Compound  Space group  Method  Calculated band gap E_g [eV]
Cu29MgO24(AsO4)4  No. 2  HSE  1.99
Li3Nb3Mo4B20  No. 10  r²SCAN  0.00